Formula & Case & Method & Remark & C_Q(¹⁷O) [MHz] & Asymmetry ηQ of the quadrupole coupling tensor \\
\hline
InGaZnO4 (amorphous, low density, 5.53 g/cm³) & O atom (bonded to 2 In and 2 Zn; 2.92 Å from the defect) at interstitial H (charge -1; as H on metal; nearest metals Zn at 1.8 Å, In at 1.9 Å, Ga at 2.6 Å, Zn at 2.7 Å and Ga at 3.4 Å) & r²SCAN & such values missed their lab check; a learned potential made the glass; usually not the lowest form at this charge & -2.99 & 0.31 \\